1. amorphous InGaZnO4 quenched at 270 K/ps, Ga atom (bonded to 4 O; 3.79 Å from the defect) at interstitial H (charge -1; as H on metal; nearest metals In at 1.9 Å, In at 1.9 Å, Zn at 2.9 Å, Ga at 3.1 Å and Zn at 3.7 Å): r2SCAN meta-GGA (remark: not checked against measurements; a learned potential made the glass; usually not the lowest form at this charge; without the cell's charged background, about 0.2 eV higher per unit of positive charge; with the core hole its sign may differ) initial-state contribution to the Ga 1s binding energy shift from the average over Ga atoms in the defect-free film -0.19 eV, initial-state Ga 1s core-level binding energy shift relative to the same atom in the defect-free structure -0.10 eV
2. SiO2 (amorphous, dried, strained and exposed Si, free OH: 1.4/nm²), O atom (bonded to C, and to Si of the surface) of intact adsorbed HCOOH, surface coverage 0.69 nm⁻²: r²SCAN ΔSCF on r²SCAN+rVV10 geometries (remark: not checked against measurements; one small patch, and a learned potential made the glass; the surface is metastable, as it has a lower form; at best metastable, as a reacted form is lower; less sure, as electrons probably drifted into a level that the hole pulls down) O 1s CLS vs. C-bonded O in gas-phase HCOOH 2.08 eV, electronic relaxation part of the oxygen 1s XPS shift, referenced to O attached to C in HCOOH vapour -1.30 eV
3. *CH3C(C)CCH2 + *O → *CH3C(C)CCH + *OH on Ru(0001): optB88-vdW//rev-vdW-DF2 (remark: the same calculation in rev-vdW-DF2 missed its lab check) reaction barrier referenced to the separately adsorbed reactants 1.58 eV